Simulation summary

Within PBE+D4, Ga<sub>2</sub>NP (#160) is found to have a density of states within about 0.2 eV of the Fermi level of 0.076 states/eV per atom. Within DFT-PBE, a (100)-oriented surface of MoW (#65) (9.4 Å slab) (remark: doubtful) is found to have a density of states within about 0.2 eV of the Fermi level of 1.002 states/eV per atom. Within DFT-PBE, InNbTiC (#187) is found to have a density of states within about 0.2 eV of the Fermi level of 0.374 states/eV per atom. A (10-10)-oriented surface of AuPt (#166) (4.9 Å slab) was studied in DFT-PBEsol, where its density of states within about 0.2 eV of the Fermi level equals 0.996 states/eV per atom. Within PBE+D3(BJ), a sheet of HfSeTe (#156) (3-layer) is found to have a density of states within about 0.2 eV of the Fermi level of 0.216 states/eV per atom. Within DFT-PBE, a (001)-oriented surface of W<sub>2</sub>Ta (#69) (13.5 Å slab) is found to have a density of states within about 0.2 eV of the Fermi level of 0.625 states/eV per atom. The (100) surface of PtBi2 (I4/mmm) (8.5 Å film) was studied in DFT-PBEsol, where its density of states within about 0.2 eV of the Fermi level equals 0.487 states/eV per atom. A (110)-oriented surface of BC8 Sn (11.2 Å thick hydrogen-passivated film) was studied in vdW-DF2, where its density of states within about 0.2 eV of the Fermi level equals 0.067 states/eV per atom. A (100)-oriented surface of NbTiGe<sub>2</sub>Si<sub>2</sub> (#5) (4.3 Å slab) was studied in DFT-PBEsol, where its density of states within about 0.2 eV of the Fermi level equals 0.498 states/eV per atom. Within revPBE, a (111) film of Au (~7 Å thick, outermost Au replaced by Pd) (remark: doubtful) is found to have a density of states within about 0.2 eV of the Fermi level of 1.112 states/eV per atom. The (100) surface of WOS (Cmmm) (13.8 Å film) was studied in PW91, where its density of states within about 0.2 eV of the Fermi level equals 0.623 states/eV per atom. A (100) film of Mo<sub>2</sub>W<sub>3</sub> (approximately 13 Å thick, {211} in cubic notation) was studied in r2SCAN+rVV10, where its density of states within about 0.2 eV of the Fermi level equals 0.705 states/eV per atom. Within DFT-PBEsol, a (010)-oriented surface of AgAuPt<sub>2</sub> (#12) (4.2 Å slab) is found to have a density of states within about 0.2 eV of the Fermi level of 1.317 states/eV per atom. Within DFT-PBE, NiIrGe<sub>2</sub> (#11) is found to have a density of states within about 0.2 eV of the Fermi level of 0.276 states/eV per atom. A (110)-oriented surface of CuNiFeCr (#99) (6.9 Å slab) was studied in DFT-PBEsol (remark: doubtful), where its density of states within about 0.2 eV of the Fermi level equals 1.062 states/eV per atom. A (001) film of ScSb (~12 Å thick, outermost Sc replaced by Y) was studied in LDA (VWN), where its density of states within about 0.2 eV of the Fermi level equals 0.208 states/eV per atom.